Computed values

* NaInNpBr₆ (P-31c): r2SCAN+U net magnetization 0.00 μB/atom